DFT results

Formula, Space group, System, Theory, Average distance between Ti and its 12 nearest neighbours [angstrom]
TaTiRu2Rh2Co2, "Pmmm, orthorhombic", 1/1 SL, GGA-PBEsol, 2.638
Y2HfTiC8, "Pmmm, orthorhombic", 1/1 SL, GGA-PBEsol, 2.335